Si2H6* dissociation to SiH3SiH2* + H* on O/Ru(0001) with 11.8 O atoms/nm², lateral cell area: 1.02 nm²; RPBE//rev-vdW-DF2 (remark: it may split as it lands; the reactant is unbound in this method, so this means little); intrinsic activation energy of the surface step, from the adsorbed reactant: 0.20 eV
the reaction N2H4* → NH2NH* + H* on Mo(110) precovered with 6.2 Br per nm², 1.12 nm² cell; r2SCAN+rVV10//rev-vdW-DF2 (remark: the same calculation in rev-vdW-DF2 missed its lab check on clean surfaces' barriers); intrinsic activation energy of the surface step, from the adsorbed reactant: 0.79 eV; reverse reaction barrier with respect to separately adsorbed products: 1.88 eV; ΔΔE_TS (covered − clean, each vs. gas phase): 0.44 eV
reaction RhCp(CO)2* → Rh(CO)2* + (Cp)* on Rh(111) precovered with 5.7 NH per nm², lateral cell area: 1.57 nm²; RPBE//rev-vdW-DF2 (remark: the barrier may be too high, as the path starts above the reactants' lowest state; DFT didn't follow the whole path); intrinsic activation energy of the surface step, from the adsorbed reactant: 1.17 eV; TS energy vs. gas-phase reactant: 0.70 eV